Compound	Case	Functional	Harmonic wavenumber of the band's lowest mode [cm-1]	Harmonic wavenumber of the band's highest mode [cm-1]
AlN(10-10) with NH2 and H coadsorbed one per site on all first-layer Al and N atoms respectively	band of the symmetric N-H stretch of weakly hydrogen-bonded NH2 bonded to Al (6 modes per cell) at the reacting site before the step N-H* + HfCl4 → N-HfCl3* + HCl, 0.9 nm² cell	r2SCAN+rVV10	3444	3458